First-principles data

According to DFT-HSE06, PbCdS2 [#156] has a computed minimum direct energy gap of 2.621 eV.